DFT results

At the SCAN+rVV10 level, KCdSbBr5Cl in P1 (remark: doubtful: it includes the strain energy of another functional's geometry) shows a KCdSbCl6–KCdSbBr6 mixing energy (P312 endmembers as reference) of -0.680 meV/atom.